## α-cristobalite SiO2(101) with 4.9 single silanols per nm², reaction O-SiMe2(NMe2)* → O-SiHMe2* + MeN=CH2 (β-hydride elimination; following O-H* + SiMe2(NMe2)2 → O-SiMe2(NMe2)* + HNMe2; the grafted Si is bonded to one O of the surface), 1.63 nm² cell
HSE06-D3(BJ)//r2SCAN+rVV10 results
remark: not checked against measurements
activation barrier: 3.69 eV
reverse barrier (from the adsorbed products): 1.56 eV